breaking of the silicon-silicon bond in SiF<sub>3</sub>-SiH<sub>2</sub>F (a molecular model of silicon) by the HF<sub>2</sub>⁻ ion in water, 3 further explicit waters, etchant at 1 mol/L, associative path by DLPNO-CCSD(T)/CBS//B3LYP-D4 plus ωB97M-V/SMD solvation (remark: this method missed its lab check) → G<sub>rel</sub> of the reactant complex (RC) at 25 °C, with the infinitely separated reactants set to zero 30.1 kJ/mol, Gibbs free energy difference ΔG at 25 °C of transition state 1 (Si-O formation accompanied by H transfer) with respect to the sum of the isolated reactants 34.0 kJ/mol, relative Gibbs energy of intermediate 1 (adduct, 25 °C, separated reactants = 0) -1.3 kJ/mol, Gibbs energy of the second transition state relative to the separated reactants (Si-F forms, Si-O breaks and 3 H transfers, 25 °C) 29.1 kJ/mol, Gibbs free energy change from the separated reactants to the second intermediate, an adduct, at 25 °C -22.7 kJ/mol, Gibbs free energy of TS3 (Si–F bond formation with H transfer) relative to the separated reactants at 25 °C 5.3 kJ/mol